Q: What does LDA on r²SCAN+rVV10 geometries give for a ferroelectric o-phase (Pca21) Hf0.5Zr0.5O2 (001) layer between two grounded Mo (110) contacts (8 cation planes thick, ordered alloy, bcc Mo strained to fit the film, abrupt single-domain model, polarization counted from cubic fluorite, with 1/2 O removed for each outermost cation at its top interface, polarized away from the top interface) (remark: not checked against measurements; includes any change in the interface's reconstruction)?
A: The uncorrected oxygen removal energy at the stoichiometric interface with respect to O2 at 0 K is 4.67 eV per O removed.

Task: estimate the PBEsol ΔSCF on r²SCAN+rVV10 geometries result for a Cl atom (bonded to Zr) of intact adsorbed ZrCl4 on pristine am-InGaZnO4 surface (coverage 0.86 per nm²) (remark: not checked against measurements; one small patch, and a learned potential made the glass).
Answer: Cl 2p3/2 binding energy shift relative to Cl bonded to Zr in gas-phase ZrCl4 -1.79 eV